Compound; Symmetry; Functional; Result
monoclinic MnTiSiO₅; C2/c; HSE06, on the structure from r2SCAN+U; high-frequency relative permittivity 4.08
orthorhombic ThOsSe₂S; Pnma; HSE06+D3; E_f -1.26 eV atom⁻¹